According to RPBE on rescaled r²SCAN geometries, an unsupported nanowire of diameter 1.71 nm with its axis along [100], made of AlNi (space group Pm-3m, No. 221) (Al28Ni28 per period, 56 atoms in total) has a density of states at the Fermi level of 0.565 states/(eV atom).
According to transition-state theory on r²SCAN+rVV10, the reaction HfCl4 → HfCl3* + Cl* at a full inhibitor layer of trimethylamine (bound by NMe3 → C3H8N* + ½ H2; 3.2 per nm²) on bare ruthenium(0001) (surface cell area 1.57 nm², p = 10 Pa) (remark: not checked against measurements; from a constrained structure, not a true saddle; the inhibitors move aside, over an unknown barrier; the top may be a constrained point on the way into the layer; with estimated vibrations) has a log10 of the net rate per site in s⁻¹, ignoring competing reactions (150 °C) of 2.1, a log10 of the net rate per site in s⁻¹, ignoring competing reactions (250 °C) of 1.6 and a log10 of the net rate per site in s⁻¹, ignoring competing reactions (350 °C) of 1.2.